Calculated properties

Within r2SCAN, Sr6AlSi2 [C2/m] is found to have a net magnetic moment μ of 0.1 μB/atom.